WC run on Al2Ga2P2AsSb (Cm), -1.5% biaxial strain in the (100) plane finished: theoretical minimum vertical band gap = 0.558 eV
WC run on cuprous bromide (CuBr) (P63/mmc, no. 194) finished: theoretical minimum vertical band gap = 0.382 eV [experimental value: CuBr (zinc blende, F-43m): band gap 2.91 eV (300 K)]